Formula	Space group	Method	Remark	Result	measured
Sr-terminated orthorhombic perovskite-structured SrHfO3(010) covered by Ti(0001)	-	r²SCAN+rVV10	this method failed a lab check: a work of adhesion's change between two substrates	interface separation energy 1.82 J m⁻²; W_ad (capped at 2γ_metal) 1.82 J m⁻²; contact angle 104 °	-
junction between MgS and MgTe0.125S0.875 on a (110) GaAs substrate	-	HSE06 with spin–orbit coupling	-	conduction band step from MgS to MgTe0.125S0.875 -0.0486 eV; computed E_g(MgS) 4.53 eV; computed E_g(MgTe0.125S0.875) 3.44 eV	-
amorphous SiO2–HfO2 dielectric stack incorporating a layer of W–Y–O with cation fractions of 75% W and 25% Y	-	r2SCAN	a learned potential made the glass	increase in stack thickness 3.93 angstrom; formation energy E_f per cation (crystalline oxide reference) -0.001 eV	-
vertical WSe2/ZrS2 heterostructure of monolayers	-	r²SCAN+rVV10 with HSE06 band edges	this method failed a lab check: barrier for holes	valence band step from WSe2 to ZrS2 -1.69 eV	-
Ti2PtBe	Pmmn	r2SCAN	-	E_f -0.56 eV/atom	-
RbLaO2(0001) grown on InGaO3(0001)	-	r²SCAN+rVV10 with HSE06 band edges	-	valence band step from InGaO3 to RbLaO2 2.92 eV; conduction band step from InGaO3 to RbLaO2 4.37 eV	-
Ag(100)/SrO(100)	-	r²SCAN+rVV10	-	shortest nearest-neighbour distance across the interface 2.61 angstrom; interfacial dipole shift 1.86 eV	-
R-3c Al2O3(01-12) on P2/c NiWO4(120), fit 2	-	r²SCAN+rVV10 with HSE06 band edges	-	valence band step from NiWO4 to Al2O3 -1.44 eV; conduction band step from NiWO4 to Al2O3 2.87 eV	-
GdScO3(001)/orthorhombic BaTiO3(010)	-	r²SCAN+rVV10	-	work of separation per unit area 2.82 J m⁻²; shortest nearest-neighbour distance across the interface 2.03 angstrom; interfacial dipole shift 0.262 eV	-
SrO-terminated cubic perovskite-structured SrTiO3(001) covered by Nb(110)	-	r²SCAN+rVV10	this method failed a lab check: a work of adhesion's change between two substrates	interface separation energy 1.25 J m⁻²; W_ad (capped at 2γ_metal) 1.25 J m⁻²; contact angle 120 °	-
PtSi(100)/Ni3Sn4(20-1)	-	r²SCAN+rVV10	-	work of separation per unit area 2.64 J m⁻²; shortest nearest-neighbour distance across the interface 2.16 angstrom; work function difference (PtSi minus Ni3Sn4) 0.630 eV	-
Al3PtNd	I4mm, tetragonal	PBEsol	4f moments left out	magnetization M 0.00 μB/atom	-
PbGe15O32	Cmmm	an estimate of the branch point (r²SCAN)	-	E_BP − E_VBM 2.69 eV	-
PrCd(100)/CaO(100)	-	r²SCAN+rVV10	this method failed a lab check: work of separation	work of separation per unit area 0.724 J m⁻²	-
Pm-3m YZn(100) on Fm-3m NaF(100)	-	r²SCAN+rVV10	this method failed a lab check: work of separation	work of separation per unit area 0.380 J m⁻²	-
P63mc ZnO(10-10) on P63mc AlN(10-10)	-	r²SCAN+rVV10 with HSE06 band edges	-	valence band step from AlN to ZnO -0.379 eV; conduction band step from AlN to ZnO -3.50 eV	the interface of AlN with ZnO: valence band offset 0.4 eV (in size, film, ZnO grown by plasma-enhanced MBE, XPS), conduction band offset 3.3 eV (AlN's edge is the higher, film, ZnO grown by plasma-enhanced MBE, XPS)
CaS(100) contacted by NbGe2(10-10)	-	r²SCAN+rVV10 with HSE06 band edges	this method failed a lab check: a barrier's change between two metals on one substrate	φ_Bn 0.829 eV; φ_Bp 2.57 eV	-
Fe(100)/MgS(100)	-	r²SCAN+rVV10	this method failed a lab check: work of separation	work of separation per unit area 0.955 J m⁻²	-
Er on InGaAs2(001)	-	r2SCAN	-	specific interfacial energy -3.10 J m⁻²	-
SrO(100)/SrBi2Ta2O9(100)	-	r²SCAN+rVV10	-	shortest nearest-neighbour distance across the interface 2.13 angstrom; interfacial dipole shift -3.54 eV	-
fcc Co(100)/ZnP2(001)	-	r²SCAN+rVV10	this method failed a lab check: work of separation	work of separation per unit area 2.15 J m⁻²	-
LiF(100)/K2MgH4(001)	-	r²SCAN+rVV10	-	work of separation per unit area 0.280 J m⁻²; shortest nearest-neighbour distance across the interface 2.18 angstrom; interfacial dipole shift 0.521 eV	-
ZrHf3MgCa3O12	R3, rhombohedral	r2SCAN	-	shear modulus μ 67 GPa; elastic modulus (E) 173 GPa	-
Fm-3m LiCl(100) on I4/mmm Ba2ZrS4(001), fit 2	-	r²SCAN+rVV10	-	work of separation per unit area 0.384 J m⁻²; shortest nearest-neighbour distance across the interface 2.46 angstrom; interfacial dipole shift 0.523 eV	-
cubic ZnS(110) grown on MgSe(100), lattice match 2	-	r²SCAN+rVV10 with HSE06 band edges	-	valence band step from MgSe to ZnS -0.456 eV; conduction band step from MgSe to ZnS 0.411 eV	-
IrO2(100)/Lu2SiO5(20-1)	-	r²SCAN+rVV10	-	shortest nearest-neighbour distance across the interface 1.98 angstrom; interfacial dipole shift 0.739 eV	-
Si(111) grown on trigonal Pr2O3(0001)	-	r²SCAN+rVV10 with HSE06 band edges	4f levels left out	valence band step from Pr2O3 to Si 3.63 eV; conduction band step from Pr2O3 to Si -0.454 eV	the interface of Si with Pr2O3: valence band offset 1.1 eV (Si's edge is the higher, film, XPS), conduction band offset 1.1 eV (Pr2O3's edge is the higher)
junction between ZnTe0.75S0.25 and MgS on a (110) Zn0.9375Cd0.0625Se substrate	-	HSE06 with spin–orbit coupling	-	conduction band step from ZnTe0.75S0.25 to MgS -0.00291 eV; valence band step from MgS to ZnTe0.75S0.25 2.56 eV; computed E_g(ZnTe0.75S0.25) 1.93 eV; computed E_g(MgS) 4.48 eV	-
Im-3m W(110) on P42/nmc HfO2(001), fit 3	-	r²SCAN+rVV10 with HSE06 band edges	this method failed a lab check: a barrier's change between two metals on one substrate	φ_Bn 2.00 eV; φ_Bp 4.31 eV	-
BaF2(110)/SiGe(110), lattice match 2	-	r²SCAN+rVV10	-	work of separation per unit area 0.531 J m⁻²; shortest nearest-neighbour distance across the interface 1.66 angstrom; interfacial dipole shift -1.78 eV	-
I41/amd TiO2(112) on Cmce Bi2TeO6(010)	-	r²SCAN+rVV10 with HSE06 band edges	-	valence band step from Bi2TeO6 to TiO2 -0.290 eV; conduction band step from Bi2TeO6 to TiO2 0.336 eV	-
Zn2SnO4(010) [spinel (110)] grown on AlInAs2(112) [zincblende (110)]	-	r²SCAN+rVV10 with HSE06 band edges	-	valence band step from AlInAs2 to Zn2SnO4 -2.09 eV; conduction band step from AlInAs2 to Zn2SnO4 -0.673 eV	-